First-principles data

PBE gives Mo a bulk modulus of 259 GPa. Experiment gives it a bulk modulus of 261 GPa (293 K).